{"formula": "La2Hf2O7 (amorphous)", "case": "reaction La-O + HF → La-F + H-O of one molecule with one La-O bond, single site chosen for a low-energy product: bond length 2.28 Å, La under attack bound to 7 O, departing O bound to 3 La with angles of 91° and 147° to that bond", "xc": "r²SCAN+rVV10", "remark": "a learned potential made the glass; other bonds change too; the molecule falls apart with no barrier", "ΔE_ZPE for the reaction (starting from the free gas and the empty glass) [eV]": 0.11}
{"formula": "dried amorphous SiO2, with strained, exposed Si and 1.4 free OH per nm²", "case": "C atom (bonded to 3 H and N; one of 8 alike) of intact adsorbed Sn(NMe2)4, coverage 0.69 per nm²", "xc": "HSE06 ΔSCF on r²SCAN+rVV10 geometries", "remark": "not checked against measurements; one small patch, and a learned potential made the glass; the surface is metastable, as it has a lower form", "shift in C 1s binding energy from that of C bonded to 3 H and N in tetrakis(dimethylamido)tin(IV) vapour [eV]": 0.76}